DFT results

r²SCAN run on Tb3FeGaS7 (P63) finished: valence-band separation Ev1 − Ev2 within the VBM spin channel = 0.80 eV
r²SCAN+U run on orthorhombic CsZnMnF6 (Imma) finished: valence-band separation Ev1 − Ev2 within the VBM spin channel = 0.00 eV
r²SCAN+U+rVV10 run on triclinic Tl2AgVBr6 (P-1) finished: valence-band separation Ev1 − Ev2 within the VBM spin channel = 0.00 eV
r²SCAN+U run on triclinic Ba2MgFe2B2P4O18 (P1) finished: valence-band separation Ev1 − Ev2 within the VBM spin channel = 1.84 eV, energy separation between the spin-up and spin-down valence-band maxima = 0.49 eV
r²SCAN+rVV10 run on orthorhombic Rb2AgBr2Cl2 (Pmm2) finished: valence-band separation Ev1 − Ev2 within the VBM spin channel = 0.80 eV
r²SCAN+U+rVV10 run on K2CoI4 (P21/m) finished: valence-band separation Ev1 − Ev2 within the VBM spin channel = 0.02 eV
r²SCAN run on monoclinic PaMoO5 (C2/c) finished: valence-band separation Ev1 − Ev2 within the VBM spin channel = 0.18 eV
r²SCAN run on orthorhombic CaCuF4 (Cmc2_1) finished: valence-band separation Ev1 − Ev2 within the VBM spin channel = 0.00 eV
r²SCAN run on trigonal Cs3Hg2PdF9 (P-3m1) finished: valence-band separation Ev1 − Ev2 within the VBM spin channel = 0.28 eV
r²SCAN+U run on orthorhombic Cs2VF6 (Immm) finished: valence-band separation Ev1 − Ev2 within the VBM spin channel = 2.82 eV, energy separation between the spin-up and spin-down valence-band maxima = 2.78 eV
r²SCAN+U run on Li3MnSiO4(CO3) (P21/m) finished: valence-band separation Ev1 − Ev2 within the VBM spin channel = 0.00 eV
r²SCAN+U run on monoclinic MnAlO(PO4) (P2_1/c) finished: valence-band separation Ev1 − Ev2 within the VBM spin channel = 0.35 eV
r²SCAN run on orthorhombic LiCmTi2O6 (Pmc2_1) finished: valence-band separation Ev1 − Ev2 within the VBM spin channel = 0.09 eV
r²SCAN run on monoclinic LiNb7O12 (P2_1/c) finished: valence-band separation Ev1 − Ev2 within the VBM spin channel = 0.00 eV
r²SCAN+rVV10 run on orthorhombic TlCuPu2Se4 (Cmcm) finished: valence-band separation Ev1 − Ev2 within the VBM spin channel = 0.00 eV
r²SCAN run on tetragonal Li2BaPu2O7 (I4/mmm) finished: valence-band separation Ev1 − Ev2 within the VBM spin channel = 0.05 eV
r²SCAN run on rhombohedral cupric hydrogen phosphate (R-3) finished: valence-band separation Ev1 − Ev2 within the VBM spin channel = 0.00 eV
r²SCAN+rVV10 run on triclinic C8H11ClCuN2O3S (P-1) finished: valence-band separation Ev1 − Ev2 within the VBM spin channel = 0.02 eV, energy separation between the spin-up and spin-down valence-band maxima = 0.07 eV
r²SCAN+U run on CrO(OH) (Pmn21) finished: valence-band separation Ev1 − Ev2 within the VBM spin channel = 0.00 eV
r²SCAN run on melilite-type Ba2CuGe2O7 finished: valence-band separation Ev1 − Ev2 within the VBM spin channel = 0.00 eV
r²SCAN+U run on trigonal RbMnCrF6 (P312) finished: valence-band separation Ev1 − Ev2 within the VBM spin channel = 0.00 eV, energy separation between the spin-up and spin-down valence-band maxima = 2.98 eV
r²SCAN+U run on monoclinic SrCaNiWO6 (Pc) finished: valence-band separation Ev1 − Ev2 within the VBM spin channel = 0.00 eV
r²SCAN+U run on LiMn2GeO6 (P1) finished: valence-band separation Ev1 − Ev2 within the VBM spin channel = 0.76 eV
r²SCAN+rVV10 run on KAc2US6 (R3) finished: valence-band separation Ev1 − Ev2 within the VBM spin channel = 0.58 eV, energy separation between the spin-up and spin-down valence-band maxima = 0.59 eV
r²SCAN+U+rVV10 run on rhombohedral MgMn3Br8 (R-3m) finished: valence-band separation Ev1 − Ev2 within the VBM spin channel = 0.00 eV
r²SCAN run on trigonal NaAgRuCl6 (P-31c) finished: valence-band separation Ev1 − Ev2 within the VBM spin channel = 0.38 eV
r²SCAN+U run on triclinic MgTaV2O6 (P1) finished: valence-band separation Ev1 − Ev2 within the VBM spin channel = 0.05 eV
r²SCAN+U run on rhombohedral Ca2HoUO6 (R3) finished: valence-band separation Ev1 − Ev2 within the VBM spin channel = 1.36 eV, energy separation between the spin-up and spin-down valence-band maxima = 1.27 eV
r²SCAN+U run on triclinic CuNi2(PO4)2 (P-1) finished: valence-band separation Ev1 − Ev2 within the VBM spin channel = 0.09 eV
r²SCAN+U run on rhombohedral Ca2AcUO6 (R3) finished: valence-band separation Ev1 − Ev2 within the VBM spin channel = 1.34 eV, energy separation between the spin-up and spin-down valence-band maxima = 1.29 eV
r²SCAN+U run on tetragonal Cs2NaMnF6 (I4/mmm) finished: valence-band separation Ev1 − Ev2 within the VBM spin channel = 1.42 eV, energy separation between the spin-up and spin-down valence-band maxima = 1.74 eV
r²SCAN+U run on rhombohedral Co2Ti3P6TeO24 (R3) finished: valence-band separation Ev1 − Ev2 within the VBM spin channel = 0.30 eV, energy separation between the spin-up and spin-down valence-band maxima = 1.76 eV